Computed values

* LiLaCdTeO6 (R3), (10-11) face: r2SCAN+rVV10 (remark: perhaps lowered by a distortion) γ_surf 1.10 J m-2
* VCrCo2Si2 (P-62m), (10-12) face: DFT (r2SCAN) γ_surf 2.56 J m-2
* Ta6Ni7Sn7 (R3), (02-21) surface, no spin: DFT (r2SCAN) γ_surf 1.93 J m-2
* Na2HgGe (Cmcm), (110) surface: r2SCAN+rVV10 γ_surf 0.46 J m-2